First-principles data

At the HSE06 on r2SCAN geometries level, the recoil ejection of CH3 from the surface of Si(111), with one CH3 on each top Si atom (whole CH₃ group kicked along the outward surface normal, 1 C–Si bond to the surface, group's C atom 0.40 Å below the topmost atom, 1.15 nm² cell, 0 K) (remark: the same calculation in r2SCAN missed its lab check on differences between elements' cohesive energies) shows a frozen-atom removal energy (to take neutral CH3 far away with every atom frozen) of 3.53 eV. At the PBEsol on r2SCAN geometries level, the recoil ejection of Ge from the surface of pristine (100)-oriented Si₀.₅Ge₀.₅ surface with p(2×2)-ordered asymmetric dimers (kick 50° from the outward normal at a random open azimuth to the Ge atom, which has 2 Ge-Ge and 1 Ge-Si bonds to the surface and is outermost, 1.22 nm² cell at 0 K) (remark: not checked against measurements) shows a frozen-atom removal energy (to take neutral Ge far away with every atom frozen) of 5.57 eV.